DFT results

## monoclinic O₂Zr (P2₁/c), Al_{Zr}-Ga_{Zr} pair, charge -1, spin 1/2, about C1 symmetry, nucleus: O with 1 Al at 1.95 Å and 2 Zr at 2.04 to 2.05 Å, 2.38 Å from the atom with the most spin
PBEsol on HSE06 geometries results
remark: this charge is never the stable one
isotropic ¹⁷O hyperfine coupling a: -18.1 MHz
axial ¹⁷O hyperfine coupling b (A∥ = a + 2b): -23.7 MHz
quadrupole coupling eQVzz/h of ¹⁷O: -1.79 MHz
net spin on the atom (in its Voronoi cell): 0.150 electrons

## monoclinic HfO₂ (P2₁/c), Ti_{Hf}-Zr_{Hf} pair, charge +1, spin 1/2, about C1 symmetry, nucleus: O with 3 Hf at 2.03 to 2.19 Å, 2.76 Å from the atom with the most spin
PBEsol on HSE06 geometries results
isotropic ¹⁷O hyperfine coupling a: -4.66 MHz
axial ¹⁷O hyperfine coupling b (A∥ = a + 2b): -9.57 MHz
net spin on the atom (in its Voronoi cell): 0.061 electrons

## ordered Hf₀.₅Zr₀.₅O₂ (Pc), Al_{Hf}-Al_{Hf} pair, polar orthorhombic phase, Hf and Zr in alternate (001) planes, charge -1, spin 1/2, about C1 symmetry, nucleus: O with 1 Al at 1.86 Å, 1 Zr at 2.17 Å and 1 Hf at 2.26 Å, 2.86 Å from the atom with the most spin
r²SCAN on HSE06 geometries results
remark: this charge is never the stable one; in a test radical the isotropic part was over 25% off the all-electron value
isotropic ¹⁷O hyperfine coupling a: -8.42 MHz
axial ¹⁷O hyperfine coupling b (A∥ = a + 2b): -6.94 MHz

## theta-Al₂O₃, V_{Al}-Hᵢ pair, charge 0, spin 1, on the Al site with 4 O at a mean 1.77 Å, about C1 symmetry, nucleus: O with 3 Al at 1.80 to 1.94 Å, 4.78 Å from the atom with the most spin
r²SCAN on HSE06 geometries results
remark: in a test radical the isotropic part was over 25% off the all-electron value
isotropic ¹⁷O hyperfine coupling a: -34.8 MHz
axial ¹⁷O hyperfine coupling b (A∥ = a + 2b): -35.7 MHz

## rutile O₂Ti (P4₂/mnm), Mo_{Ti}, charge 0, spin 1, about C2h symmetry, nucleus: O with 2 Ti at 1.89 to 1.95 Å and 1 Mo at 2.05 Å, 2.05 Å from the atom with the most spin, mean of 2 alike
PBEsol on HSE06 geometries results
isotropic ¹⁷O hyperfine coupling a: 2.36 MHz
axial ¹⁷O hyperfine coupling b (A∥ = a + 2b): 1.95 MHz
net spin on the atom (in its Voronoi cell): 0.064 electrons

## alpha-quartz O₂Si, Hf_{Si}-Sn_{Si} pair, charge -1, spin 1/2, about C1 symmetry, nucleus: O with 1 Hf at 1.87 Å and 1 Sn at 1.99 Å, 1.99 Å from the atom with the most spin
DD-PBE0 on HSE06 geometries results
remark: a lower, rearranged state exists
isotropic ¹⁷O hyperfine coupling a: -11.0 MHz
axial ¹⁷O hyperfine coupling b (A∥ = a + 2b): -1.92 MHz
quadrupole coupling eQVzz/h of ¹⁷O: -3.00 MHz
net spin on the atom (in its Voronoi cell): 0.009 electrons

## antiferrodistortive O₃SrTi, Ru_{Ti}, charge +2, spin 1, about C1 symmetry, nucleus: O with 1 Ru at 1.91 Å, 1 Ti at 2.09 Å and 3 Sr at 2.75 to 2.79 Å, 1.91 Å from the atom with the most spin
r²SCAN on HSE06 geometries results
remark: some of the distortion may be the host's own; in a test radical the isotropic part was over 25% off the all-electron value
isotropic ¹⁷O hyperfine coupling a: -9.90 MHz
axial ¹⁷O hyperfine coupling b (A∥ = a + 2b): 7.11 MHz

## sinoite (N₂OSi₂), Al_{Si}-O_{N} pair, charge -1, spin 1/2, about C1 symmetry, nucleus: O with 1 Si at 1.59 Å and 1 Al at 1.74 Å, part of the defect, 2.73 Å from the atom with the most spin
PBEsol on HSE06 geometries results
remark: this charge is never the stable one
isotropic ¹⁷O hyperfine coupling a: 0.14 MHz
axial ¹⁷O hyperfine coupling b (A∥ = a + 2b): -0.16 MHz
quadrupole coupling eQVzz/h of ¹⁷O: -3.08 MHz
net spin on the atom (in its Voronoi cell): 0.001 electrons